DFT results

Within r²SCAN+rVV10, sulvanite Cu3NbTe4 is found to have a K0 of 38 GPa. magnesium titanium nitride (MgTi2N3) (C2/m) was studied in r2SCAN, where its K0 equals 246 GPa. Cs2CdInOF5 (I4mm) was studied in r²SCAN+rVV10, where its K0 equals 73 GPa. Within r2SCAN, lanthanum germanide (La3Ge5) (P-62m) is found to have a K0 of 68 GPa. Within r2SCAN, calcium hafnium oxide (Ca4HfO6) (R-3c) is found to have a K0 of 99 GPa. Within r2SCAN, Lu2TaC2Sb (P63/mmc) is found to have a K0 of 144 GPa. cesium barium antimonide (CsBaSb) (Pnma) was studied in r²SCAN+rVV10, where its K0 equals 19 GPa. Within r²SCAN+rVV10, KNi4Sc16Ge4Te16 (P-6m2) is found to have a K0 of 31 GPa. Within r2SCAN, magnesium zinc gallium selenide (Mg17Zn5Ga2Se24) (Pm) is found to have a K0 of 48 GPa. Within r2SCAN, ScMnP (Pnma) is found to have a K0 of 116 GPa. Within r²SCAN+U, zinc nickel oxide (Zn2Ni3O8) (R-3m) is found to have a K0 of 156 GPa. sodium scandium niobium oxide (Na26ScNb7O32) (P1) was studied in r2SCAN, where its K0 equals 73 GPa.